Computed values

Formula & Symmetry & System & Theory & Result \\
\hline
Ge1 La2 Si1 Zn2 & C222_1, orthorhombic & - & DFT (PBEsol) & bulk modulus 80 GPa \\
Au1 Ca3 Ge2 In3 & P-62m, hexagonal & (10-10) face, 12.7 Å film & hybrid DFT (HSE06) & density of states within about 0.2 eV of the Fermi level 0.256 states/eV per atom \\
VPdNi4 & F-43m & neutral V vacancy, 24-atom cell, from the pure elements & DFT (r2SCAN) & formation energy 3.58 eV \\
L12 TaCo3 & Pm-3m, cubic & Pb replacing Ta, 1 in 8 & DFT (PBEsol) & density of states within about 0.4 eV of the Fermi level 1.194 states/eV per atom \\